We ran SCAN0 on La substituting for Zr in ZrV2O7 (space group Pa-3) (1 in 4) and found that its theoretical widest gap in the density of states around E_F is 3.873 eV, its theoretical HOMO-LUMO energy gap ΔE_HL is 0.956 eV, its total magnetic moment per cell is 1 μ_B and its largest local magnetic moment (spin contribution) is 0.064 μ_B. In experiments on undoped ZrV2O7 (Pa-3), the optical gap is 2.05 eV (ceramic, 298 K, UV-vis absorption).
When Sn₂La₄O (space group I4/mmm) is calculated with PBEsol, the bulk elastic modulus is 65 GPa.
We ran r2SCAN-L on Zn₃Mg₅ (space group P6₃/mcm) and found that its DOS near E_F (about ±0.4 eV) is 0.348 states/eV per atom.
We ran LDA on Ni5Ga4Al (space group P4/mmm) and found that its DOS near E_F (about ±0.2 eV) is 0.410 states/eV per atom.
When BaScCuSe3 (space group P21/m) is calculated with AM05, the electron effective mass m* is 0.57 m₀.
We ran PET-OMat-S (machine-learned potential) on neutral antisite Ti on the Mo sublattice (Ti_Mo) in Cu₂MoTi₅ (space group I4/mmm) (32-atom cell, from the pure elements) and found that its energy of formation is 0.40 eV.
When S substituting for F (S_F) in a sheet of AcFBrI (1 in 9) is calculated with SOGGA, the ionization energy is 6.23 eV.
When As substituting for Ga (As_Ga) (site 1 of 2) in hexagonal digallium trisulfide (1 in 12) is calculated with PBEsol+D3(BJ), the theoretical widest gap in the density of states around E_F is 1.556 eV and the theoretical HOMO-LUMO energy gap ΔE_HL is 1.556 eV. In experiments on undoped Ga2S3 (Cc), the band gap is 3.2 eV.